First-principles data

Task: estimate the DD-RSH-CAM result for a Br-on-O substitution (BrO) in B-Ta2O5 (occupying 4e with 2 Ta neighbours at an average 1.91 Å) (remark: an unsure finite-size correction; this method missed its lab check).
Answer: (7+/+) defect level above the top of the valence band 1.75 eV and (7+/+) defect level below the bottom of the conduction band 3.89 eV

Q: What does r2SCAN+rVV10 with HSE06 band edges give for Bi on the Al site in ordered AlSb0.5As0.5 (space group P-4m2) (ordered phase of the alloy) (remark: spin-orbit coupling matters here, and is left out; a charge may not be stable)?
A: The (2+/+) defect level above the top of the valence band is 0.13 eV and the (2+/+) defect level below the bottom of the conduction band is 1.21 eV.

Q: What does r2SCAN give for an extra Ir atom in amorphous ZrSiO4 (mean over cells' lowest sites) (remark: not checked against measurements; a learned potential made the glass)?
A: The (3+/2+) defect level above the top of the valence band is 1.30 eV, the (2+/+) defect level above the top of the valence band is 1.69 eV, the (+/0) defect level above the top of the valence band is 2.94 eV and the acceptor ionization energy (0/−) is 3.04 eV.

Q: What does HSE06 give for a P-on-C substitution next to a vacancy on the C sublattice (PC–VC) in 4H-SiC (kk configuration on C sites, total magnetic moment 0 μ_B for q = +3 and 1 μ_B for q = +2) (remark: the pair isn't bound at some charges)?
A: The (3+/2+) defect level above the top of the valence band is 0.91 eV and the (3+/2+) defect level below the bottom of the conduction band is 2.23 eV.

Task: estimate the DD-RSH-CAM result for C on Zn's site in Zn4SeS3 (space group P-43m) (an ordered alloy).
Answer: (2+/+) defect level above the top of the valence band 1.39 eV, (2+/+) defect level below the bottom of the conduction band 2.31 eV, (+/−) defect level above the top of the valence band 2.26 eV, (+/−) defect level below the bottom of the conduction band 1.45 eV, (−/2−) defect level above the top of the valence band 3.07 eV and (−/2−) defect level below the bottom of the conduction band 0.64 eV

Q: What does r2SCAN+rVV10 + SOC give for Ga on In's site beside a vacancy of Se in free-standing monolayer InSe (remark: such values missed their lab check)?
A: The (2+/+) defect level above the top of the valence band is -0.20 eV, the (2+/+) defect level below the bottom of the conduction band is 2.24 eV, the vacuum-aligned ε(+2/+1) is -6.44 eV, the (+/0) defect level above the top of the valence band is 0.23 eV, the donor ionization energy (+/0) is 1.82 eV and the vacuum-aligned ε(+1/0) is -6.01 eV.

Task: estimate the HISS result for a Co-on-Y substitution (CoY) in cubic Y2O3 (6-coordinate Y site, mean Y–O bond length 2.28 Å, spin-only moments 3 μB (charge +1) and 4 μB (charge 0), charge +1 in a higher-lying local minimum) (remark: the same atoms are lower as another defect; this method missed its lab check).
Answer: (+/0) defect level above the top of the valence band 0.85 eV and donor ionization energy (+/0) 5.58 eV

Task: estimate the HISS result for a C-on-Si substitution next to a F-on-O substitution (CSi–FO) in α-quartz SiO2 (space group P3221) (μ_tot(q = 0) = 1 μB, μ_tot(q = -1) = 0 μB, q = -1 in a metastable atomic configuration) (remark: it has rearranged away from the named sites; this method missed its lab check).
Answer: acceptor ionization energy (0/−) 7.36 eV and (0/−) defect level below the bottom of the conduction band 1.61 eV

Q: What does HSE06 give for a Mg-on-Hf substitution next to a vacancy on the O sublattice (MgHf–VO) in monoclinic HfO2 (O site with 3 Hf ligands, mean bond length 2.08 Å, net spin moment 1 μB when the charge is +1 and 0 μB when it is 0) (remark: one charge is never the lowest (negative U))?
A: The (+/0) defect level above the top of the valence band is 0.73 eV and the donor ionization energy (+/0) is 4.99 eV.

Task: estimate the DD-PBE0 on r2SCAN geometries result for an extra Ir atom in silicon-rich hydrogenated amorphous silicon nitride (SiN:H) with 13% H (mean over cells' lowest sites) (remark: not checked against measurements; the glass is a bond-switching model; an electronic state is unsure).
Answer: (+/0) defect level above the top of the valence band 1.61 eV and acceptor ionization energy (0/−) 1.78 eV

Task: estimate the HSE06 result for a Re-on-C substitution (ReC) in Si2CN4 (space group Aea2) (remark: spin-orbit coupling matters here, and is left out; less sure for a partly filled d or f shell; the host's gap may be too narrow).
Answer: (2+/+) defect level above the top of the valence band 0.83 eV and (2+/+) defect level below the bottom of the conduction band 4.95 eV

Task: estimate the dielectric-dependent range-separated hybrid r2SCAN result for Re-for-Mo substitution in a suspended 2H Janus MoSSe monolayer (remark: a charge is only barely stable; such values missed their lab check).
Answer: acceptor ionization energy (0/−) 2.48 eV, (0/−) defect level below the bottom of the conduction band 0.11 eV and vacuum-aligned ε(0/-1) -3.85 eV

Q: What does r2SCAN give for a Mn-on-Si substitution (MnSi) in sinoite (Si2N2O) (μ_tot(q = -1) = 4 μB, μ_tot(q = -2) = 5 μB) (remark: this method missed its lab check)?
A: The (−/2−) defect level above the top of the valence band is 3.45 eV and the (−/2−) defect level below the bottom of the conduction band is 2.18 eV.

Q: What does HSE06 on r2SCAN geometries give for an Ag atom inserted into amorphous Si3N4 (mean over the most stable site of each cell) (remark: not checked against measurements; a learned potential made the glass; the guest binds to a flaw of the glass in some cells; a charge between them is left out, as it didn't stay on the guest)?
A: The (+/−) defect level above the top of the valence band is 2.55 eV.

Q: What does HSE06 give for a Nb-on-Pb substitution (NbPb) in Pb2ZrTiO6 (space group R3m) (substitutional site 3a, coordination number 9 with O ligands, mean bond length at the site 2.77 Å) (remark: less sure for a partly filled d or f shell; the host's gap is unsure)?
A: The acceptor ionization energy (0/−) is 3.48 eV and the (0/−) defect level below the bottom of the conduction band is 0.44 eV.

Q: What does HSE06 give for Ta on Bi's site in rhombohedral Bi2Te3 (space group R-3m) (remark: spin-orbit coupling matters here, and is left out; less sure for a partly filled d or f shell; a charge may not be stable; this method missed its lab check)?
A: The (2+/+) defect level above the top of the valence band is 0.54 eV, the (2+/+) defect level below the bottom of the conduction band is 0.32 eV, the (+/0) defect level above the top of the valence band is 0.75 eV and the donor ionization energy (+/0) is 0.12 eV.

Task: estimate the r2SCAN result for an Au-on-Zn substitution (AuZn) in zinc-blende ZnSe (μ_tot(q = +1) = 2 μB, μ_tot(q = 0) = 1 μB) (remark: this method missed its lab check).
Answer: (+/0) defect level above the top of the valence band 0.05 eV and donor ionization energy (+/0) 1.83 eV

Q: What does HSE06 give for a F-on-O substitution next to interstitial H (F(O)–H(i)) in alpha-Al2O3 (space group R-3c) (μ_tot(q = +2) = 0 μB, μ_tot(q = +1) = 1 μB, q = +2 in a metastable atomic configuration) (remark: one charge is never the lowest (negative U); the pair isn't bound at some charges)?
A: The (2+/+) defect level above the top of the valence band is 5.71 eV and the (2+/+) defect level below the bottom of the conduction band is 2.40 eV.

Task: estimate the DD-r2SCAN result for substitutional Pt next to substitutional Sn (PtSi–SnSi) in Si-I (most favourable atomic arrangement for each defect charge) (remark: the spin is unsure).
Answer: (+/0) defect level above the top of the valence band 0.38 eV, pressure derivative of the (+1/0) level position above the valence-band maximum -7 meV/GPa and d(EC − ET)/dp, +1/0 level -10 meV/GPa

Q: What does HSE06 give for interstitial N (N(i)) in cubic Sc2O3 (remark: a lower state may be missing; a charge may not be stable; the host's gap may be too narrow; this method missed its lab check)?
A: The (2+/+) defect level above the top of the valence band is 2.08 eV, the (2+/+) defect level below the bottom of the conduction band is 3.63 eV, the (+/0) defect level above the top of the valence band is 2.21 eV and the donor ionization energy (+/0) is 3.50 eV.

Q: What does DD-RSH-CAM + a hydrogenic model with r2SCAN's band mass give for a Te-on-Sb substitution (TeSb) in Al8SbAs7 (space group F-43m) (ordered alloy) (remark: this method missed its lab check)?
A: The (+/0) defect level above the top of the valence band is 1.75 eV and the donor ionization energy (+/0) is 0.03 eV.

Task: estimate the DD-RSH-CAM result for interstitial Co (Co(i)) in luzonite Ga3AlAs4 (space group P-43m) (ordered alloy) (remark: a lower state may be missing; less sure for a partly filled d or f shell; this method missed its lab check).
Answer: (2+/+) defect level above the top of the valence band 0.35 eV and (2+/+) defect level below the bottom of the conduction band 1.54 eV

Q: What does HSE06 give for substitutional Al next to substitutional Ga (AlGe–GaGe) in diamond-cubic Ge (μ_tot(q = -1) = 1 μB, μ_tot(q = -2) = 0 μB) (remark: the pair isn't bound at some charges)?
A: The (−/2−) defect level above the top of the valence band is 0.26 eV and the (−/2−) defect level below the bottom of the conduction band is 0.53 eV.

Q: What does DD-r2SCAN give for a Ca-on-Al substitution next to a vacancy on the N sublattice (CaAl–VN) in 2H-AlN (most favourable atomic arrangement for each defect charge) (remark: not checked against measurements)?
A: The (2+/+) defect level above the top of the valence band is 1.87 eV, the pressure derivative of the (+2/+1) level position above the valence-band maximum is -11 meV/GPa and the d(EC − ET)/dp, +2/+1 level is 55 meV/GPa.